Calculated properties

AM05 run on WAl12 (Im-3), Pb substituting for Al, 1 in 24 finished: N(E) within ~0.4 eV of E_F = 0.320 states/eV per atom
DFT (LDA) run on Ca2RhPt3Si4 (P-4m2), neutral Ca-on-Pt antisite (4-fold site), 40-atom cell finished: N(E) within ~0.4 eV of E_F = 0.435 states/eV per atom